Computed values

AuIr2Te4 (Fd-3m) | BLYP | near-Fermi-level density of states (DOS, window half-width ≈ 0.4 eV) 0.390 states/eV per atom
Ir3NbSi2 (P4/mmm) | MACE-MPA-0 (machine-learned potential) | cell volume per atom 14.0 Å^3/atom
PdSr2Ba3 (Immm) | optB88-vdW | near-Fermi-level density of states (DOS, window half-width ≈ 0.4 eV) 0.973 states/eV per atom | shear modulus (VRH average) 7.54 GPa | E_VRH 18.88 GPa | polycrystalline Poisson's ratio ν (Hill average) 0.252
MoTaC2 (P-3m1) | r2SCAN | a-axis length 3.015 Å | unit-cell parameter c 5.631 Å
Sc2SbSe (C2/m) | PBEsol | cell volume per atom 21.9 Å^3/atom
InSc7 (Fm-3m), V_Sc^× (next to 12 Sc), 32-atom cell, Sc-rich | PBEsol | energy of formation 2.28 eV
NbTa2ZrN4 (P-6m2), V_N^× (next to 3 Nb and 3 Ta), 32-atom cell | HSE06 | near-Fermi-level density of states (DOS, window half-width ≈ 0.4 eV) 0.273 states/eV per atom
yttrium hexaboride (Pm-3m) | PBEsol+SOC | near-Fermi-level density of states (DOS, window half-width ≈ 0.4 eV) 0.125 states/eV per atom